First-principles data

| Formula | Symmetry | Theory | Calculated band gap [eV] | measured |
|---|---|---|---|---|
| MgSiN2 | No. 166 | GGA-PBE | 4.2 | MgSiN2 (Pna21): band gap = 5.6 eV (X-ray emission and absorption) |